Fe3Pt2Ni (space group P4/mmm), (110) surface, 3.7 Å film | GGA-PBEsol | near-Fermi-level density of states (DOS, window half-width ≈ 0.2 eV) 1.030 states/eV per atom | maximum spin magnetic moment on a single atom 3.094 Bohr magnetons
hexagonal intermetallic VCu2 (space group P6/mmm), (10-10)-oriented surface, 10.7 Å film | HSE06 hybrid DFT | near-Fermi-level density of states (DOS, window half-width ≈ 0.2 eV) 0.452 states/eV per atom
orthorhombic intermetallic PdAu4Al (space group Amm2), (010)-oriented surface, 4.0 Å film | HSE06 hybrid DFT (remark: doubtful) | near-Fermi-level density of states (DOS, window half-width ≈ 0.2 eV) 0.362 states/eV per atom
Ba3Ag5 (space group Cmcm), (010) surface, 11.6 Å film | HSE06 hybrid DFT (remark: doubtful) | near-Fermi-level density of states (DOS, window half-width ≈ 0.2 eV) 0.434 states/eV per atom